Crystal; System; Method; Remark; Result
H adsorbed as a single atom on Al3Sc(111) with Al/Sc termination and 4.3 N(CH3)2 units per nm² preadsorbed; lateral cell area: 1.16 nm²; rev-vdW-DF2; -; "shortest adsorbate-to-substrate H–Al bond distance 1.87 Å; shortest adsorbate-to-substrate H–Sc bond distance 2.03 Å"
Ru migration along the coincidence-lattice interface of Rh(111) with Si-terminated 3C-SiC(111); 4:3 coincidence cell, rotation angle 30°, SiC strained by 0.7% and 0.7%; RPBE; "the same calculation in r2SCAN missed its lab check; an idealized interface; not relaxed in its magnetic state"; solute segregation energy from the preferred site in bulk rhodium (negative for binding) 0.00 eV